Simulation summary

crystal; symmetry; system; functional; result
Tl₂InBiBr₆; R3; Te at the Br position (site 2 of 2), 1 of 18 replaced; r²SCAN; ΔE_sub 1.74 eV
W₂Fe₃P; P6₃/mmc; -; r²SCAN; E_f -0.09 eV/atom
SrPdRuGe2; I-4m2; (100) surface, 8.4 Å film; optB88-vdW; electronic density of states near the Fermi level (within about 0.2 eV) 0.461 states/eV per atom
GdOs₂; P6₃/mmc; (101̄0) slab, slab thickness = 9.1 Å; GGA-PBEsol; "⟨d_NN⟩ 2.666 angstrom; geometric slab thickness excluding atomic radii 7.867 angstrom; minimum interatomic distance 2.449 angstrom"
SbAsTe₃; Pnma; 2D sheet, 3 monolayers; rVV10; cleavage energy E_cl 0.48 J/m2
Hf₃ZnO; Cmcm; (110) slab, slab thickness = 6.4 Å; vdW-DF-C09; workfunction 2.99 eV
SrAgAl3Ga3; P4mm; -; HSE12s; "electronic density of states near the Fermi level (within about 0.4 eV) 0.248 states/eV per atom; energy relative to the composition-weighted average of SrAgAl₆ and SrAgGa₆ in their P4/mmm forms -17.13 meV atom⁻¹"
PdCuGaO₄; Imma; Co at the Pd position, 1 of 4 replaced; r²SCAN; "cell spin magnetic moment 1 Bohr magnetons; highest spin magnetic moment among all atomic sites 0.311 Bohr magnetons"
Cd₂Zn₂Se₃Te; R3m; -; HISS; "calculated largest energy gap near the Fermi level 1.704 eV; calculated energy separation between the highest filled and lowest empty states 1.704 eV"
TaRuFeAl; F4̄3m; (110) slab, slab thickness = 12.7 Å; r²SCAN; "⟨d_NN⟩ 2.550 angstrom; geometric slab thickness excluding atomic radii 10.86 angstrom; minimum interatomic distance 2.453 angstrom"
TiNbCAs; P3̄m1; (112̄0) slab, slab thickness = 8.1 Å; r2SCAN+D3(BJ)-ATM; workfunction 4.21 eV
Sn₂HgBi₂; P4/mbm; -; GGA-PBEsol; E_f 0.06 eV/atom
Cr₂Co; I4/mmm; neutral vacant Cr site, Co-rich limit, 27-atom supercell; r²SCAN; E_f 3.00 eV
V₅Cr; Cmmm; (100) slab, slab thickness = 6.2 Å; r²SCAN; "⟨d_NN⟩ 2.468 angstrom; geometric slab thickness excluding atomic radii 4.006 angstrom; minimum interatomic distance 2.413 angstrom"
Zr4RuRh; P4/mmm; (110) surface, 9.3 Å film; LDA; workfunction 4.09 eV
Mg₃Ag₁₂Al; P4/mmm; -; rMS-RPBEl; electronic density of states near the Fermi level (within about 0.4 eV) 0.296 states/eV per atom